Calculated properties

orthorhombic Sb2SeSI2 (No. 31) was studied in r2SCAN (remark: doubtful: it includes the strain energy of another functional's geometry), where its excess enthalpy over a mechanical mixture of P21/m SbSI and P21/m SbSeI equals 2.365 meV per atom.